Computed values

Task: estimate the r²SCAN+U result for trigonal AsCrO$_{6}$Rh (space group P$\bar{3}$1c).
Answer: magnetization M 0.22 μ_B/atom

Task: estimate the r2SCAN result for tetragonal Au$_{4}$Sc$_{5}$Sn (space group P4/mmm).
Answer: magnetization M 0.03 μ_B/atom

Task: estimate the r²SCAN+U+rVV10 result for CsVBr3 (space group P63/mmc).
Answer: magnetization M 0.00 μ_B/atom

Task: estimate the r²SCAN+rVV10 result for orthorhombic MnSe$_{5}$SnSr$_{2}$ (space group Cmc2$_{1}$).
Answer: magnetization M 0.00 μ_B/atom

Task: estimate the r2SCAN result for tetragonal FePPdPt$_{4}$ (space group P4/mmm).
Answer: magnetization M 0.00 μ_B/atom

Q: What does r2SCAN give for Mn2Ni5Zn2 (space group C2/m)?
A: The magnetization M is 0.00 μ_B/atom.

Task: estimate the r2SCAN result for orthorhombic CCo$_{2}$GeTh (space group Cmcm).
Answer: magnetization M 0.00 μ_B/atom

Q: What does r2SCAN give for tetragonal Bi$_{14}$O$_{24}$W (space group I4/m)?
A: The magnetization M is 0.00 μ_B/atom.